FeCoPt (I4mm) by DFT-PBE -> volume 13 Å^3/atom
InBiSe3, nanosheet by DFT-PBEsol -> calculated direct gap E_g,dir 1.486 eV
Zn3Au (R-3m) by DFT-PBE -> softest optical mode frequency at q = 0 (negative if unstable) 45.19 1/cm
NbCrTe4 (P2/m) by rev-vdW-DF2 -> D(E) averaged from about 0.2 eV below to about 0.2 eV above E_F 0.512 states/eV per atom, spin polarization near the Fermi level -7.06 %, largest local spin magnetic moment μ_spin 2.575 Bohr magnetons
ZnCdSeTe (Pmm2), under biaxial strain of -0.8% in the (100) plane by Stillinger-Weber (force field) -> volume 28 Å^3/atom
TiZrBa2O6 (P4mm) by MACE-MPA-0 (machine-learned potential) -> volume 14 Å^3/atom
CoCu (P4/nmm) by PET-OMat-S (machine-learned potential) -> bulk modulus K 162 GPa
Mg2Cd4S3Se3 (P3m1) by DFT-PBEsol -> ΔH_f -0.8 eV per atom
scandium arsenate (I-4), in the ScPO4 lattice by DFT-r2SCAN -> calculated bandgap energy 5.5 eV
VPtTe4 (P2/m) by DFT (LDA) -> D(E) averaged from about 0.2 eV below to about 0.2 eV above E_F 0.661 states/eV per atom, spin polarization near the Fermi level 52.45 %, largest local spin magnetic moment μ_spin 1.585 Bohr magnetons
MgVAsO6 (Cm), +1.5% uniaxial strain along [001], other dimensions held by DFT-PBEsol -> m_e* 2.83 mₑ
FeCoB2 (Pmn21) by AM05 -> magnetic moment 0.3 Bohr magnetons per atom
ordered Ge1.5Si1.5N4 (C2), -3% strain applied along the [001] axis by PET-OMat-S (machine-learned potential) -> E_strained − E_unstrained 6.055 meV/atom, longitudinal stress in uniaxial tension (+) or compression (−) -5.997 GPa
Sc2ZnSiO6 (I4/m) by DFT (LDA) (remark: doubtful) -> harmonic average of the effective mass of holes over crystal directions 1.298 mₑ
PtHfS4 (P2/m), under biaxial strain of +3% in the (100) plane by r2SCAN+D3(BJ) -> longest S bond length in the first coordination shell 2.562 Å, ε_⊥ (normal to the (100) plane) -2.634 %
bismuth antimonide (P21/m), -2% strain applied along the [001] axis by PBE+D3 (remark: doubtful) -> E_strained − E_unstrained 3.599 meV/atom